Crystal  Space group  System  experiment  Method  Remark  Electrical resistivity at 300 K [μΩ·cm]
trigonal In2NAs  P3m1, #156  biaxial ε∥ = +1.5%, (10-10) plane  -  r2SCAN  doubtful  59.5
hexagonal Al5CuTi4  P-6m2, #187  -  -  r2SCAN  -  44.0
orthorhombic Cu3Si  Cmmm, #65  -  Cu3Si (phase not stated): resistivity 53 μΩ cm (film, 293 K)  PBEsol  -  6.8
tetragonal AlAu5Cd  P4/mmm, #123  -  -  r2SCAN  -  9.1
tetragonal Ga4Na  I4/mmm, #139  -  -  r2SCAN  -  13.6
hexagonal Zn3Ni2Y  P6/mmm, #191  -  -  r2SCAN  -  12.8
tetragonal AlHfC2  P4/mmm, #123  -  -  r2SCAN  -  25.5
Ti2Ge  I4/mcm  -  -  r2SCAN  -  28.3
ZrNbN2  Pmma  -  -  r2SCAN  -  33.6
tetragonal ZnPtIrZr  I-4m2, #119  -  -  r2SCAN  -  9.0
rhombohedral MgSi2  R-3m, #166  with the lattice vectors of MgGe2  -  PBEsol  -  30.3
Ta2SiC  P63/mmc  -  -  r2SCAN  -  18.6
rhombohedral Pt3Ca2Si  R-3m, #166  -  -  PBEsol  -  20.7
orthorhombic AlAg2  Cmcm, #63  -  AlAg2 (P63/mmc): resistivity 29.7 μΩ cm (298 K)  PBEsol  -  6.3
triclinic Al5Cu  P-1, #2  with the lattice vectors of AgAl5  -  PBEsol  -  7.5
cubic MoRe2Ti  Fm-3m, #225  -  -  r2SCAN  -  12.6